Simulation summary

Compound	Space group	Case	Functional	Remark	Result
HfZrO4	#4	sulfur replacing oxygen, chemically ordered alloy, host site 2a with 2 Zr/1 Hf/1 O coordination, d_avg = 2.21 Å	DD-RSH-CAM	-	distance from the S atom to its nearest neighbour, O (charge +4) 1.56 Å; displacement of the S atom from the lattice site (charge +4) 1.23 Å; distance from the S atom to its nearest neighbour, O (charge +2) 1.66 Å; displacement of the S atom from the lattice site (charge +2) 0.25 Å; distance from the S atom to its nearest neighbour, Zr (charge 0) 2.36 Å; displacement of the S atom from the lattice site (charge 0) 0.44 Å
all-amorphous HfO2-on-In2O3 stack	-	In atom (bonded to 4 O at 2.02 to 2.06 Å; 3.6 Å from the defect's centre; 2.7 Å into the amorphous In2O3 from the interface) at an O vacancy with added 2 H (charge +4; 0.3 Å into the amorphous In2O3 from the interface) in a stack	r2SCAN ΔSCF on HSE06 geometries	atoms' shifts narrowly missed their lab check; one small model of the interface; includes a wider rearrangement of the stack; atoms move off their sites; the passivant doesn't stay bonded at the defect	core-level In 3d binding-energy shift (relative to the mean line inside the amorphous In2O3 without the defect) 0.43 eV
Si0.5Ge0.5(100)-(2×1), with one H on each dimer atom versus amorphous SiO2 with 4.1 OH per nm²	-	initial uptake of PH3 with no inhibitor, at 10 Pa precursor	transition-state theory on r2SCAN+rVV10 (no better than guessing on published processes)	this method missed its lab check on sticking probabilities; first steps on ideal surfaces, not a film's selectivity; one patch of a glass that a learned potential made; the limits are for a further step that takes 1 s or no time; the slab has a lower form; this approach missed its lab check on selectivity	lower limit of log10 of the uptake rate on H-terminated SiGe over that on SiO2 (400 °C) 3.2; lower limit of log10 of the uptake rate on H-terminated SiGe over that on SiO2 (500 °C) 1.3; lower limit of log10 of the uptake rate on H-terminated SiGe over that on SiO2 (600 °C) 0.2; upper limit of log10 of the uptake rate on H-terminated SiGe over that on SiO2 (400 °C) 7.1; upper limit of log10 of the uptake rate on H-terminated SiGe over that on SiO2 (500 °C) 7.2; upper limit of log10 of the uptake rate on H-terminated SiGe over that on SiO2 (600 °C) 6.4
F at an interstitial site in amorphous Ga-Zn oxide (Ga:Zn = 1:5 at. ratio)	-	fluoride site at q = -1, F–Zn bond lengths 1.93 and 1.99 Å, Fermi level at the CBM, referenced to ½F2	HISS	a learned potential made the glass; not checked against measurements; one site in one model	formation energy (charge -1) -4.06 eV
pristine molybdenum (110) substrate	-	F atom (in F4Mo; bonded to Mo, and to Mo of the surface; one of 3 alike) of reacted MoF6 (split into F4Mo (on Mo) and 2 × F (on Mo)), coverage = 0.89/nm2	PBEsol ΔSCF on r2SCAN+rVV10 geometries	not checked against measurements; other products may be lower	core-level F 1s binding-energy shift (relative to F bonded to Mo in gaseous MoF6, after adding the adsorbate-free surface's work function) -3.82 eV
the aqueous cleavage of the Si-N bond of Si(NHSiH3)3-NH2 (a cluster model of silicon nitride) by water (helped by H2SO4)	-	3 further explicit waters, etchant at 1 mol/L, its parts already together, associative path	B3LYP-D4/C-PCM	this method missed its lab check; ωB97M-V's Si-N barriers are far below those from measured etch rates	Gibbs energy rise at 25 °C (between the two points that set ωB97M-V's barrier) 48.2 kJ/mol
4H-SiC	-	iron replacing carbon, 4H phase, quasicubic C site, +2 charge state, spin moment 2 μB, Fe displaced from the lattice site, without scattering by free carriers, defect density 1e20 cm⁻³, direction-averaged	HSE06 (partly with r2SCAN force constants) + T-matrix and Boltzmann transport	the same calculation in r2SCAN missed its lab check on dopants that give free carriers; the defect's scattering is probably a little low; leaves out scattering by the defect's spin or reorientation; may not be converged in the phonon mesh; from a small supercell, whose images affect the defect strongly	reduction of the lattice thermal conductivity at 300 K 65 %; added thermal resistivity at 300 K 4.0 m K/kW
dissociative attachment process e + BHCl → Cl⁻ + BH in the gas phase	-	-	CCSD(T)//ωB97X-D3(BJ)	not checked against measurements	thermochemical threshold energy at 0 K 0.76 eV
rutile TiO2	-	oxygen vacancy, charge +1, spin 1/2, about Cs symmetry, nucleus: Ti with 6 O at 1.99 to 2.05 Å, with the most spin	PBEsol on HSE06 geometries	the defect's images may have set the spin's place; its structure isn't quite that of the measured centre	net spin on the atom (in its Voronoi cell) 0.401 electrons
Cu3Al	#59	aluminum vacancy, cell chosen so that a < b	RPBE	the same calculation in r2SCAN missed its lab check on diffusion in compounds; its lowest form is Cu vacancy plus Cu on Al's site	migration barrier (along a) 0.93 eV; activation energy of diffusion, formation plus migration (along a, stoichiometric crystal at 300 °C) 2.12 eV; migration barrier counted from the lowest metastable state on its path (along a) 0.91 eV; saddle-point energy relative to the unreconstructed defect (along a) 0.83 eV; migration barrier (along b) 0.93 eV; activation energy of diffusion, formation plus migration (along b, stoichiometric crystal at 300 °C) 2.12 eV
N2H4* → 2 NH2* on acac-precovered Ru(0001) (2.5 acac/nm²)	-	1.59 nm² cell, acac: acetylacetonate	r2SCAN+rVV10//rev-vdW-DF2	not checked against measurements	reaction energy (each species adsorbed separately) -1.41 eV
gas-phase dissociative electron attachment e⁻ + Me2S → SMe⁻ + CH3	-	parent molecule: dimethyl sulfide	ωB97M-V//ωB97X-D3(BJ)	not checked against measurements	thermochemical threshold energy at 0 K 1.32 eV
amorphous Al2O3 with 7.2 OH/nm²	-	reaction O-[C3H9Si]* + MoF6 → O-MoF5* + [C3H9Si]F at a full inhibitor layer of (dimethylamino)trimethylsilane (bound by SiMe3(NMe2) + H* → SiC3H9* + C2H7N; 2.7 per nm²), A = 1.11 nm², P = 10 Pa	transition-state theory on optB88-vdW//r2SCAN+rVV10	not checked against measurements; one patch of a glass that a learned potential made; the slab has a lower form; with estimated vibrations	log10 of the net rate per site in s⁻¹, ignoring competing reactions (250 °C) -6.8; log10 of the net rate per site in s⁻¹, ignoring competing reactions (400 °C) -5.6; log10 of the net rate per site in s⁻¹, ignoring competing reactions (550 °C) -4.7
cubic GaP	-	gallium interstitial, charge +2, spin 1/2, about Td symmetry, nucleus: P with 5 Ga at 2.41 to 2.46 Å, 2.41 Å from the atom with the most spin, mean of 4 alike	PBEsol on HSE06 geometries	the isotropic part lacks core polarization; in a test radical the isotropic part was over 25% off the all-electron value	isotropic ³¹P hyperfine coupling a 81.3 MHz; axial ³¹P hyperfine coupling b (A∥ = a + 2b) 7.29 MHz
a free-standing (112) film of 8 cation layers cut from tetragonal (P42/nmc) ZrO2	-	indexed on a 3.6 × 3.6 × 5.2 Å cell, at -3% biaxial strain, bare	r2SCAN on r2SCAN+rVV10 geometries	not checked against measurements	energy of the equally strained crystal that it was cut from relative to the bulk monoclinic (P21/c) phase without strain 149.9 meV per cation
gaseous PdCl2	-	name: palladium dichloride	PBE0-D3(BJ)//ωB97X-D3(BJ)	the singlet is spin-contaminated, so the true gap is probably about twice this	electronic energy of the singlet relative to the triplet 0.14 eV
beta-Si3N4	#176	iridium replacing silicon, net spin moment: 0 μB for charge +1, 1 μB for charge 0	DD-r2SCAN	such barriers missed their lab check, and real ones can be far lower	classical capture barrier from the configuration-coordinate curves (hole capture at charge 0) 0.64 eV; Marcus capture barrier (hole capture at charge 0) 0.50 eV
the gas-phase ion-pair formation e⁻ + CF2Br2 → CF2Br⁺ + Br⁻ + e⁻	-	-	B2GP-PLYP-D3(BJ)//ωB97X-D3(BJ)	not checked against measurements	thermochemical threshold energy at 0 K 7.77 eV
Pd5InP	P4/mmm	r2SCAN structure	hybrid DFT (HSE06)	-	product ρλ of resistivity and mean free path (constant mean free path, along a) 37.6 ×10⁻¹⁶ Ω m²; product ρλ of resistivity and mean free path (constant mean free path, along c) 23.6 ×10⁻¹⁶ Ω m²; product ρλ of resistivity and mean free path (constant mean free path, from the conductivity's mean over directions) 31.4 ×10⁻¹⁶ Ω m²
the reaction SiH(CH3)3* → Si(CH3)3* + H* on Cu(111)	-	-	optB88-vdW//rev-vdW-DF2	not checked against measurements	reaction energy (each species adsorbed separately) -0.05 eV
Cr(CO)6 adsorption complex on OH-covered amorphous SiO2, with 4.1 OH groups/nm²	-	coverage 0.69 × 10¹⁴ cm⁻², molecular state	RPBE-D3//r2SCAN+rVV10	the same calculation in r2SCAN+rVV10 missed its lab check; one small patch, and a learned potential made the glass; the surface is metastable, as it has a lower form	adsorption energy (negative if bound) -0.68 eV
Zr vacancy on Al-terminated L12 Al3Zr(110)	-	lowest-energy termination, no surface reconstruction	RPBE + transition-state theory with r2SCAN vibrations	the same calculation in r2SCAN missed its lab check on pure metals' adatoms; a lower path may exist	log10 of the defect's own diffusion coefficient in cm²/s at 300 °C (along [001]) -23.0; log10 of the surface mass-transport diffusivity δD in cm³/s at 100 °C (along [001], stoichiometric crystal) -58.4; log10 of the surface mass-transport diffusivity δD in cm³/s at 300 °C (along [001], stoichiometric crystal) -40.5; log10 of the surface mass-transport diffusivity δD in cm³/s at 400 °C (along [001], stoichiometric crystal) -35.5
cubic Laves phase HfZn2	-	-	rev-vdW-DF2	not checked against measurements	formation energy -0.21 eV per atom
H-covered Si(001)-2×1, strained by +1.5% in its plane	-	reaction SiH4(g) + H* → SiH3* + H2(g) (exchange with a surface group; the molecule's Si atom gives one of its own H atoms to the leaving group, and takes the surface's) at a surface Si atom, 2.44 nm² cell	rev-vdW-DF2//r2SCAN+rVV10	not checked against measurements	activation barrier (from the adsorbed state) 2.31 eV; transition-state energy (relative to the separated reactants) 2.09 eV; reverse barrier (from the adsorbed products) 2.33 eV; overall barrier (largest rise from any state to a later one, desorption included) 2.31 eV
the gas-phase dissociative ionization e⁻ + NbOCl3 → NbOCl2⁺ + Cl + 2 e⁻	-	-	B2GP-PLYP-D3(BJ)//ωB97X-D3(BJ)	not checked against measurements	thermochemical threshold energy at 0 K 13.09 eV
gaseous IrCp(CO)(SMe2)	-	name: carbonyl(cyclopentadienyl)(dimethyl sulfide)iridium	ωB97M-V//ωB97X-D3(BJ)	the ion is at best metastable	Ir 5d share of the extra electron's orbital in the fragmented anion 52 %; C 2p share of the extra electron's orbital in the fragmented anion 37 %; O 2p share of the extra electron's orbital in the fragmented anion 7 %; root-mean-square radius of the extra electron's orbital in the fragmented anion 1.9 Å
aqueous [WO2(C2H4NO2)(OH)2]⁻	-	distorted octahedral, singlet, ligand bound by 1 amine N and 1 carboxyl O; ligand, in any protonation state: glycinate	B3LYP-D4/C-PCM with no outer waters	-	highest harmonic wavenumber 3805 cm-1
oxygen vacancy occupied by one hydrogen atom in low-density amorphous InGaZnO4 (ρ = 5.24 g/cm³)	-	H attached to both Ga (1.63 Å) and Zn (1.76 Å), 2.65 Å from the closest O, charge state q = -1	DFT (r2SCAN)	a learned potential made the glass; this method's wavenumbers just missed their lab check	highest harmonic wavenumber of H 1804 cm-1; Bader charge of H -0.45 e
rutile TiO2 with 4 Zr for Ti in 8 formula units	-	one quasi-random cell, stress-free, space group Cm, the ideal rutile cell's axes a ≤ b	DFT (LDA)	not checked against measurements	lattice constant a 4.688 Å; lattice constant b 4.688 Å; lattice constant c 3.079 Å; volume per formula unit 33.83 Å³; largest deviation of a cell angle from 90° 0.5 degrees
gaseous Te(NMe2)	-	name: (dimethylamido)tellurium	ωB97X-D3(BJ)	-	zero-point energy 2.233 eV
SiHI2 on Si-terminated tetragonal MoSi2(112) with 16.9 preadsorbed Si atoms/nm²	-	slab cell with a surface area of 1.24 nm²	r2SCAN+rVV10//rev-vdW-DF2	the same calculation in rev-vdW-DF2 missed its lab check on clean surfaces; the surface itself rearranges; the layer rearranges into a lower form than its reference; an adsorbed state may be short-lived; the layer has a lower arrangement that the search missed	change in adsorption energy from the clean surface (positive if weaker) -0.06 eV
pristine (010) facet of Pnma NiSi (smallest lattice constant b)	-	surface Si atom (bonded to 4 Ni and Si, and to Pt of the adsorbate; 0.3 Å above the adsorbate-free surface's top heavy atom) beside reacted Pt(MeCp)Me3 (split into C8H13Pt (on Si) and CH3 (on Si)), coverage = 0.89/nm2	r2SCAN ΔSCF on r2SCAN+rVV10 geometries	its lab check passed, but had no case like this; the thin slab distorts; the surface is metastable, as it has a lower form; other products may be lower	core-level Si 2p3/2 binding energy (from the Fermi level, calibrated to one measured line) 99.38 eV; core-level Si 2p3/2 binding-energy shift (relative to the substrate's own line) -0.19 eV; initial-state part of the Si 2p3/2 shift (relative to the substrate's own line) -0.14 eV; final-state (screening) part of the Si 2p3/2 shift (relative to the substrate's own line) -0.05 eV